Simulation summary

formula  system  functional  remark  result
amorphous Al2O3 with 7.2 OH per nm²  surface O atom (bonded to H and 2 Al; donating an H bond to O; 2.5 Å below the adsorbate-free surface's top heavy atom) beside reacted PCl3 (split into Cl2P (on O) and HCl (with H from the slab, with no bond to the surface)), coverage 0.90 per nm²  PBEsol ΔSCF on r2SCAN+rVV10 geometries  its lab check passed, but had no case like this; one small patch, and a learned potential made the glass; the surface is metastable, as it has a lower form; other products may be lower  EB(O 1s) (adsorbate-free surface E_vac = 0, calibrated to one experimental line) 537.75 eV; ΔBE(O 1s) vs. the substrate peak 1.71 eV
amorphous InGaZnO4 with 6.9 OH per nm²  surface O atom (bonded to 2 Zn, and to Ti of the adsorbate; 0.3 Å below the adsorbate-free surface's top heavy atom) beside intact adsorbed TiCl4, coverage 0.86 per nm²  r2SCAN ΔSCF on r2SCAN+rVV10 geometries  its lab check passed, but had no case like this; one small patch, and a learned potential made the glass; the surface is metastable, as it has a lower form; a bond of the surface opens  EB(O 1s) (adsorbate-free surface E_vac = 0, calibrated to one experimental line) 535.80 eV; ΔBE(O 1s) vs. the substrate peak 1.25 eV; initial-state term of ΔEB(O 1s) relative to the substrate line 1.09 eV; final-state term of ΔEB(O 1s) relative to the substrate peak 0.16 eV
α-cristobalite SiO2(101) surface with 4.9 single silanol groups per nm²  O atom (in C13H17HfO; bonded to C and Hf; accepting 2 H bonds from O) of the adsorbed product of the step O-H* + Hf(MeCp)2Me(OMe) → O-Hf(MeCp)2(OMe)* + CH4, adsorbed at a surface density of 0.61 × 10¹⁴ per cm²  PBEsol ΔSCF on r2SCAN+rVV10 geometries  its lab check passed, but had no case like this; the product may have lower forms  EB(O 1s) (adsorbate-free surface E_vac = 0, calibrated to one experimental line) 537.24 eV; ΔBE(O 1s) vs. the substrate peak -0.71 eV
hydroxylated monoclinic HfO2(-111) surface (2.3 terminal OH/nm², 2.3 bridging OH/nm²)  O atom (in C9H21O3Ti; bonded to C and Ti) of the adsorbed product of the step O-H* + Ti(OiPr)4 → O-Ti(OiPr)3* + iPrOH, adsorbed at a surface density of 0.76 × 10¹⁴ per cm²  r2SCAN ΔSCF on r2SCAN+rVV10 geometries  its lab check passed, but had no case like this; the product may have lower forms  EB(O 1s) (adsorbate-free surface E_vac = 0, calibrated to one experimental line) 536.29 eV; ΔBE(O 1s) vs. the substrate peak 1.09 eV; initial-state term of ΔEB(O 1s) relative to the substrate line 0.66 eV; final-state term of ΔEB(O 1s) relative to the substrate peak 0.43 eV
clean Cu(111)  O atom (bonded to C, and to Cu of the surface) of intact adsorbed acetic acid, adsorbed at a surface density of 1.14 × 10¹⁴ per cm²  RPBE ΔSCF on r2SCAN+rVV10 geometries  -  O 1s XPS peak position on a Fermi-referenced binding-energy scale calibrated with one measured line 532.08 eV
Mo(110)/a-Al2O3/Mo(110) (+6.2 O/nm²)  O atom (bonded to 1 Nb at 2.04 Å and 3 Mo at 2.09 to 2.16 Å; bonded to the added Nb; 1.3 Å outside the electrode's outer plane) at Nb on Al's site (2.1 Å into the amorphous Al2O3 from the electrode's outer plane) in a stack  LAK ΔSCF on r2SCAN geometries  atoms' shifts narrowly missed their lab check; one small model of the interface; the stack has a lower, rebuilt form; the oxide's binding energies are probably too high  Fermi-level-referenced O 1s binding energy (calibrated with one measured line) 530.83 eV
β-Si3N4(0001) with 6.0 OH and 6.0 NH per nm²  surface O atom (bonded to Si, and to Hf of the adsorbate; accepting an H bond from N; 0.1 Å above the adsorbate-free surface's top heavy atom) beside reacted Hf(NMe2)4 (turned into C8H25HfN4 (with H from the slab, on O)), coverage 0.67 per nm²  r2SCAN ΔSCF on r2SCAN+rVV10 geometries  its lab check passed, but had no case like this; the surface is metastable, as it has a lower form; other products may be lower  EB(O 1s) (adsorbate-free surface E_vac = 0, calibrated to one experimental line) 535.75 eV
clean Si(100)-p(2×2) surface with asymmetric dimers  O atom (in C5O5W; bonded to C, and to Si of the surface) of reacted W(CO)6 (split into C5O5W (on Si) and CO (on Si)), adsorbed at a surface density of 0.85 × 10¹⁴ per cm²  HSE06 ΔSCF on r2SCAN+rVV10 geometries  its lab check passed, but had no case like this; other products may be lower  EB(O 1s) (adsorbate-free surface E_vac = 0, calibrated to one experimental line) 538.55 eV
gaseous dichlorodioxochromium (CrO2Cl2)  O atom (bonded to Cr; one of 2 alike), in the isolated-molecule limit  r2SCAN ΔSCF on r2SCAN+rVV10 geometries  -  EB(O 1s) (E_vac = 0, calibrated to one experimental line) 538.75 eV; oxygen 1s core-electron binding energy shift (ΔCEBE) from O bonded to 2 H in gaseous H2O -1.15 eV; initial-state component of the O 1s binding energy shift with respect to O coordinated by 2 H atoms in gaseous H2O 2.21 eV; screening term in ΔEB(O 1s) relative to O bound to 2 H in H2O(g) -3.36 eV
monoclinic HfO2(001) between Ti3AlC(001) electrodes  O atom (bonded to 3 Hf at 2.06 to 2.22 Å; 3.0 Å from the defect's centre; 3.2 Å into the monoclinic HfO2(001) from the electrode's outer plane) at interstitial O (2.1 Å into the monoclinic HfO2(001) from the electrode's outer plane) in a stack  r2SCAN ΔSCF  atoms' shifts narrowly missed their lab check; one small model of the interface; includes a wider rearrangement of the stack; the stack's own moments are left out; the oxide's binding energies are probably too high  Fermi-level-referenced O 1s binding energy (calibrated with one measured line) 531.31 eV
Ru(0001) with one hcp-bound O atom per four top-layer Ru atoms (2×2 periodicity)  O atom (bonded to H and C; donating an H bond to O) of intact adsorbed hexafluoroacetylacetone (enol), adsorbed at a surface density of 0.99 × 10¹⁴ per cm²  r2SCAN ΔSCF on r2SCAN+rVV10 geometries  its lab check passed, but had no case like this  O 1s XPS peak position on a Fermi-referenced binding-energy scale calibrated with one measured line 532.93 eV
(0001) face of wurtzite-structure ZnO after hydroxylation, carrying 5.6 OH bridges per nm²  surface O atom (bonded to H and Zn, and to C of the adsorbate; donating an H bond to O; 0.6 Å above the adsorbate-free surface's top heavy atom) beside intact adsorbed acetic acid, adsorbed at a surface density of 0.92 × 10¹⁴ per cm²  HSE06 ΔSCF on r2SCAN+rVV10 geometries  the slab has an unscreened polarization field; the slab's own field lowers the top's lines by roughly 0.2 eV against the substrate's; at best metastable, as a reacted form is lower; a bond of the surface opens  EB(O 1s) (adsorbate-free surface E_vac = 0, calibrated to one experimental line) 535.03 eV; ΔBE(O 1s) vs. the substrate peak 1.91 eV
TiN(001)/amorphous HfO2/TiN(001) with an excess of 5.2 O atoms nm⁻²  O atom (bonded to 1 Ti at 1.83 Å and 2 Hf at 2.07 to 2.10 Å; 2.8 Å from the defect's centre; 1.8 Å into the amorphous HfO2 from the electrode's outer plane) at interstitial O (1.8 Å into the amorphous HfO2 from the electrode's outer plane) in a stack  LAK ΔSCF on r2SCAN geometries  atoms' shifts narrowly missed their lab check; one small model of the interface; the stack has a lower, rebuilt form; includes a wider rearrangement of the stack; atoms move off their sites; the oxide's binding energies are probably too high  Fermi-level-referenced O 1s binding energy (calibrated with one measured line) 529.61 eV
O-covered Mo(110) (0.50 ML, threefold sites, 2×1)  O atom (bonded to C, and to Mo of the surface) of intact adsorbed CoCp(CO)2, adsorbed at a surface density of 0.89 × 10¹⁴ per cm²  RPBE ΔSCF on r2SCAN+rVV10 geometries  its lab check passed, but had no case like this  O 1s XPS peak position on a Fermi-referenced binding-energy scale calibrated with one measured line 531.29 eV
hydroxylated MgO(111), with 13.1 bridging OH per nm²  O atom (in ClMoO2; bonded to Mo; accepting an H bond from O; one of 2 alike) of the adsorbed product of the step O-H* + MoO2Cl2 → O-MoO2Cl* + HCl, coverage 1.09 per nm²  HSE06 ΔSCF on r2SCAN+rVV10 geometries  its lab check passed, but had no case like this; the product may have lower forms; less sure, as electrons probably drifted into a level that the hole pulls down  EB(O 1s) (adsorbate-free surface E_vac = 0, calibrated to one experimental line) 533.31 eV; ΔBE(O 1s) vs. the substrate peak 1.22 eV
fully oxygen-covered TiN(111), with the O adatoms extending the N sublattice and a third of them carrying H  surface O atom (bonded to 3 Ti, and to Zr of the adsorbate; 0.1 Å above the adsorbate-free surface's top heavy atom) beside intact adsorbed ZrCl4, adsorbed at a surface density of 1.08 × 10¹⁴ per cm²  RPBE ΔSCF on r2SCAN+rVV10 geometries  its lab check passed, but had no case like this; an idealized termination  O 1s XPS peak position on a Fermi-referenced binding-energy scale calibrated with one measured line 531.18 eV
bare anatase TiO2(001)  surface O atom (bonded to 3 Ti; 2.5 Å below the surface's top heavy atom; one of 9 alike)  r2SCAN ΔSCF on r2SCAN+rVV10 geometries  the real surface's full reconstruction is left out  EB(O 1s) (E_vac = 0, calibrated to one experimental line) 535.38 eV
bare RuAl(110)  O atom (in O3Ru; bonded to Ru) of reacted RuO4 (split into O2Ru (on Al and Ru) and 2 × O (on Al and Ru)), coverage 1.00 per nm²  r2SCAN ΔSCF on r2SCAN+rVV10 geometries  its lab check passed, but had no case like this; other products may be lower  O 1s XPS peak position on a Fermi-referenced binding-energy scale calibrated with one measured line 529.20 eV
(-111)-oriented monoclinic ZrO2 after surface hydroxylation (4.5 × 10¹⁴ OH/cm² in bridging sites)  O atom (in C4H10O3P; bonded to H and P, and to Zr of the surface; donating an H bond to O) of reacted BuPO3H2 (split into C4H10O3P (on Zr) and H (on O)), adsorbed at a surface density of 0.75 × 10¹⁴ per cm²  HSE06 ΔSCF on r2SCAN+rVV10 geometries  its lab check passed, but had no case like this; other products may be lower  EB(O 1s) (adsorbate-free surface E_vac = 0, calibrated to one experimental line) 537.57 eV; ΔBE(O 1s) vs. the substrate peak 2.93 eV
amorphous Al2O3 between TiN(001) electrodes with 5.2 more O per nm²  O atom (bonded to 1 Ti at 1.80 Å and 2 Al at 1.88 to 1.96 Å; 1.9 Å into the amorphous Al2O3 from the electrode's outer plane) in a stack  r2SCAN ΔSCF  atoms' shifts narrowly missed their lab check; one small model of the interface; the stack has a lower, rebuilt form; the oxide's binding energies are probably too high  Fermi-level-referenced O 1s binding energy (calibrated with one measured line) 529.97 eV
bare Ir(111)  O atom (in C4O4W; bonded to C; one of 4 alike) of the adsorbed product of the step W(CO)5* → W(CO)4* + CO* (earlier: W(CO)6 dissociates at its bond to CO), coverage 0.98 per nm²  RPBE ΔSCF on r2SCAN+rVV10 geometries  its lab check passed, but had no case like this; the product may have lower forms  O 1s XPS peak position on a Fermi-referenced binding-energy scale calibrated with one measured line 531.71 eV